Computed values

When a (100)-oriented monoclinic Li2VO2F surface (C2/m) (8.8 Å film) is calculated with r2SCAN+D3(BJ), the electron work function is 3.00 eV.

We ran DFT (PBE) on a (110)-oriented L10 NiPd surface (7.7 Å film) and found that its electron work function is 4.98 eV.

We ran r2SCAN meta-GGA on the (010) surface of Ta5NbC3N3 (Amm2) (9.1 Å film) and found that its electron work function is 4.38 eV.

We ran DFT (PBEsol) on a (10-10)-oriented rhombohedral ZrTaC2 surface (R-3m) (3.7 Å film) and found that its electron work function is 3.24 eV.

When a (11-20)-oriented hexagonal Co2AsI surface (P-6m2) (10.8 Å film) is calculated with DFT (PBEsol), the electron work function is 4.57 eV.

When a (001)-oriented monoclinic TiSiGe surface (P2/c) (6.0 Å film) is calculated with DFT (PBE), the electron work function is 4.49 eV.

We ran DFT (PBE) on a (100)-oriented monoclinic NbMo surface (P2/m) (9.3 Å film) and found that its electron work function is 3.72 eV.

When a (010)-oriented monoclinic Fe2CoNi surface (Cm) (6.3 Å film) is calculated with DFT (PBE), the electron work function is 4.26 eV.